Simulation summary

According to r2SCAN, Hf2Pd9Ga [P4/mmm] has a G of 81.0 GPa, a Young's modulus of elasticity of 212 GPa, a Poisson ratio (ν) of 0.31, a density of 12.4 g cm⁻³, a bulk modulus of 186 GPa and a Ranganathan–Ostoja-Starzewski anisotropy index of 0.35.

According to r²SCAN+U, Fe3Pa(BO3)4 [P1] has a number of 3d electrons per iron atom in filled states of 6.0, an occupied Fe 3d band centre relative to the VBM of -4.61 eV, a number of 6d electrons per protactinium atom in filled states of 1.5, an occupied Pa 6d band centre relative to the VBM of -6.05 eV, a number of 5f electrons per protactinium atom in filled states of 1.4 and an occupied Pa 5f band centre relative to the VBM of -4.22 eV.

At the r²SCAN+rVV10 level, monoclinic AgTe2S4 [C2/m] shows an Ag–S nearest-neighbor distance of 2.38 Å and a Te–S nearest-neighbor distance of 2.64 Å.

At the r²SCAN shifted to the HSE06 gap level, monoclinic CeAgO(AsO4) [C2/c] shows a refractive index at 589 nm normal to the bc plane of 1.89, a RI at 589 nm (along b) of 1.97 and an index of refraction along c at a wavelength of 589 nm of 2.07.

According to r²SCAN+rVV10, Y2InCl7 [Pnma] has a mean atoms-in-molecules (AIM) charge on Y of 2.18 e, a mean atoms-in-molecules (AIM) charge on In of 0.86 e and a mean atoms-in-molecules (AIM) charge on Cl of -0.75 e.

According to r2SCAN, monoclinic ordered AgGa1.5Al0.5 [C2/m] has a principal EFG component Vzz at the Al site of 1.45 ×10²¹ V/m², an EFG asymmetry parameter η at the Al site of 0.70, an Al NQCC (absolute value) of 5.13 MHz and a highest NQR transition frequency for Al of 1.42 MHz.

At the r²SCAN+rVV10 level, Cs3Mg2CdCl9 [P-3m1] shows a basal-plane hole effective mass of 2.0 m₀ and a c-axis hole effective mass of 2.1 m₀.

At the r2SCAN level, chalcopyrite AGSe shows a G of 17.2 GPa, a Young's modulus of elasticity of 47.0 GPa, a Poisson ratio (ν) of 0.36, a density of 5.60 g cm⁻³, a bulk modulus of 57.3 GPa and a Ranganathan–Ostoja-Starzewski anisotropy index of 0.67. Experimentally, it has a density of 5.84 g/cm³ (chalcopyrite, X-ray) and a bulk modulus of 65 GPa (chalcopyrite).

At the r²SCAN+rVV10 level, K3Ca2NpSe6 [C2/m] shows a me*[100] of 1.4 m₀ and an electron effective mass along [010] of 17 m₀.

According to HSE06, Cs2TaI6 [Fm-3m] has a largest sphere-integrated Ta moment magnitude of 0.69 Bohr magnetons.

According to HSE06, Fe3SnGe [R-3m] has a computed band gap of 0.00 eV.

At the r2SCAN level, NbNi3Zn2 [P4/mmm] shows a Zn NQCC (absolute value) of 0.674 MHz and a highest NQR transition frequency for Zn of 0.202 MHz.

At the r2SCAN level, CmP3O9·3H2O [P-6] shows a H–O nearest-neighbor distance of 0.97 Å, a P–O nearest-neighbor distance of 1.49 Å and a nearest-neighbour distance d(Cm–O) of 2.47 Å.

At the r2SCAN level, tetragonal Na4HgTl3 [P-4m2] shows a L* of 87, an a* (CIELAB colour) of -2, a CIE 1976 b* coordinate of 6 and a chroma C* of 7.

According to r2SCAN, rhombohedral Ba2Pt3RhO12 [R-3m] has a computed Eg (insulating spin channel) of 2.53 eV.

At the r²SCAN shifted to the HSE06 gap + SOC level, NaPbYBr6 [P-31c] shows a no(589 nm) of 2.08 and an index of refraction along c at a wavelength of 589 nm of 2.07.

At the r2SCAN level, La3Mn2Si2N3 [I4/mmm] shows a net magnetization of 0.00 μB per atom.

At the r2SCAN level, monoclinic La8Ni2Ir [C2/m] shows a normalized volume derivative of the magnetic moment, (V/M)(dM/dV) of 1.75 and a bulk modulus of 24.9 GPa.

At the r2SCAN level, monoclinic Na3ScPu2S6 [C2/m] shows a computed band gap of 0.88 eV.

At the r2SCAN level, orthorhombic TbPtGa [Pnma] shows an ε2^inter(3 eV) of 10 and an ε2^inter(5 eV) of 7.5.

According to r2SCAN, Tl4Si5O12 [C2/c] has a mh* (⊥ ab plane) of 1.6 m₀ and an effective hole mass parallel to a of 9.7 m₀.

At the r2SCAN level, orthorhombic BaMg2Ni [Cmcm] shows a formation energy per atom of -0.03 eV atom⁻¹.

At the r²SCAN+U level, monoclinic Fe(PO4)F [C2/c] shows a number of 2p electrons per fluorine atom in filled states of 5.7 and an occupied F 2p band centre relative to EF of -2.83 eV.

According to r2SCAN, BaAgPuO5 [C2/c] has a net magnetization of 0.00 μB per atom.

At the r2SCAN level, AgPbF4 [I4/mcm] shows an avg. Bader vol. (Ag) of 16.7 Å^3, an avg. Bader vol. (Pb) of 19.9 Å^3 and an avg. Bader vol. (F) of 14.4 Å^3.

According to r²SCAN+U, monoclinic Ca2CoNb2O8 [C2/c] has an energy above the convex hull of 99 meV atom⁻¹ and a density of 4.74 g cm⁻³.

According to r²SCAN+rVV10, monoclinic C12H8CoN2O6 [C2/c] has a mean atoms-in-molecules (AIM) charge on N of -0.74 e, a mean atoms-in-molecules (AIM) charge on H of 0.14 e, a mean atoms-in-molecules (AIM) charge on Co of 1.43 e, a mean atoms-in-molecules (AIM) charge on C of 0.44 e and a mean atoms-in-molecules (AIM) charge on O of -1.05 e.

At the r²SCAN+rVV10 level, monoclinic C7H6N2S2 [P21/c] shows a H–N nearest-neighbor distance of 1.02 Å, a C–H nearest-neighbor distance of 1.08 Å, a C–N nearest-neighbor distance of 1.36 Å, a C–C nearest-neighbor distance of 1.39 Å and a C–S nearest-neighbor distance of 1.66 Å.

At the r2SCAN level, monoclinic Sr3Ta2O8 [C2/c] shows a G of 39.2 GPa, a Young's modulus of elasticity of 103 GPa, a Poisson ratio (ν) of 0.32, a density of 6.29 g cm⁻³, a bulk modulus of 91.7 GPa and a Ranganathan–Ostoja-Starzewski anisotropy index of 0.75.

According to r2SCAN, tetragonal Zr4NbNi4P4 [I4/m] has an elastic tensor component C11 of 306 GPa, an elastic tensor component C12 of 116 GPa, an elastic tensor component C13 of 135 GPa, an elastic tensor component C33 of 300 GPa, an elastic tensor component C44 of 118 GPa and an elastic tensor component C66 of 101 GPa.

According to r2SCAN, Mg3RuAg2In3 [P-62m] has an elastic tensor component C11 of 130 GPa, an elastic tensor component C12 of 70.2 GPa, an elastic tensor component C13 of 54.2 GPa, an elastic tensor component C33 of 95.4 GPa and an elastic tensor component C44 of 34.2 GPa.

According to r²SCAN+U, orthorhombic La4FeO8 [Cmmm] has an average spin moment ms per Fe site including the moments it induces of 4 Bohr magnetons.